Simulation summary

Within HSE06 hybrid DFT, the F–Zr complex (F_O–Zr_Hf) in ferroelectric orthorhombic hafnium oxide (charge 0, spin 1/2, on the O site with 3 Hf at a mean 2.10 Å, about C1 symmetry, nucleus: Hf with 7 O at 2.04 to 2.26 Å, 3.48 Å from the atom with the most spin) (remark: the electron may be partly the host's own) is found to have an integrated spin magnetization in the atom's Voronoi volume of 0.007 electrons and an integrated d spin density inside the atomic PAW sphere of 0.006 electrons.